Computed values

We ran PET-MAD-S 1.6+D3(BJ) (machine-learned potential) on Hg₄CdSSeTe₃ (Cm) and found that its volume per atom is 31.5 Å³/atom.
When GeTa (Fm$\bar{3}$m, cubic) is calculated with MS2, the volume per atom is 17.4 Å³/atom.